PBEsol gives Au_3 on clean RuAl(110) (lowest-energy 3D or upright configuration) a d_min(Au-Au) in the cluster of 2.61 Å, a minimum distance to surface Al atoms of 2.57 Å, a net atomic charge summed over the cluster, Bader method of -0.97 e, a sum of the Hirshfeld spin moments of the cluster atoms of 0.0 Bohr magnetons and a metal–support adhesion energy of the whole cluster, with the free cluster held in its adsorbed shape (positive if bound) of 6.25 eV.
r2SCAN+rVV10 gives a 2-atom gold nucleus on the surface of monolayer MoSe₂ (lowest-energy structure lying parallel to the surface) a d_min(Au-Au) in the cluster of 2.54 Å, a minimum distance to surface Se atoms of 2.58 Å, a net atomic charge summed over the cluster, Bader method of -0.08 e, a sum of the Hirshfeld spin moments of the cluster atoms of 0.0 Bohr magnetons and a metal–support adhesion energy of the whole cluster, with the free cluster held in its adsorbed shape (positive if bound) of 1.20 eV.
r2SCAN+rVV10 predicts that a 6-atom gold cluster on oxygen-covered W(110) (1/2 monolayer, three-fold hollows, 2×1) (lowest-energy 3D or upright configuration) has a d_min(Au-Au) in the cluster of 2.66 Å, a minimum distance to surface W atoms of 2.71 Å, a net atomic charge summed over the cluster, Bader method of -1.41 e, a sum of the Hirshfeld spin moments of the cluster atoms of 0.0 Bohr magnetons and a metal–support adhesion energy of the whole cluster, with the free cluster held in its adsorbed shape (positive if bound) of 11.30 eV.